Computed values

Q: What does DFT (r2SCAN) give for an N vacancy with added F near the interface of Si3N4 on Si(001) (2.1 Å into the amorphous Si3N4 from interface 1) (remark: one site in one model; includes a wider rearrangement of the stack; the defect moves or rebonds away from this site; not checked against measurements)?
A: The E_b (>0 bound) vs. interstitial F at 4.5 Å in a-Si3N4, E_F at Si mid-gap is 4.38 eV and the energy gained by binding F, relative to interstitial F 4.5 Å into a-Si3N4, for E_F at the Si conduction-band edge is 4.00 eV.